| Crystal | Case | Theory | Remark | ²H quadrupole coupling constant C_Q [MHz] | Asymmetry ηQ of the quadrupole coupling tensor |
|---|---|---|---|---|---|
| reduced-density amorphous InGaZnO4 (ρ = 5.53 g cm⁻³) | H atom (neighbours Zn at 1.82 Å (which has 3 O), In at 1.90 Å (4 O); nearest O at 2.58 and 2.73 Å) at an O vacancy holding one H (charge +1; as H on metal; the missing O was bonded to 1 In, 1 Ga and 1 Zn; nearest metals Zn at 1.9 Å, In at 2.1 Å, Ga at 2.7 Å, Zn at 3.4 Å and Zn at 3.4 Å) | LAK on r²SCAN geometries | such values missed their lab check, which had only other elements; a learned potential made the glass; includes a lasting rearrangement of the glass | 0.050 | 0.25 |